{"compound": "Be2Zn2Te3Se", "space_group": "No. 5", "method": "SCAN", "remark": "doubtful: it includes the strain energy of another functional's geometry", "energy of mixing from BeZnTe2 and BeZnSe2 in the I-42d structure [meV/atom]": 16.18}